Simulation summary

AgIn3As2Se2 (P-4m2) was studied in r2SCAN meta-GGA, where its volume equals 28 A^3/atom. AgAu (Pm-3m) (1 + 1 superlattice) was studied in sX-LDA, where its density of electronic states g(E) within roughly 0.4 eV on either side of the Fermi level equals 0.224 states/eV per atom.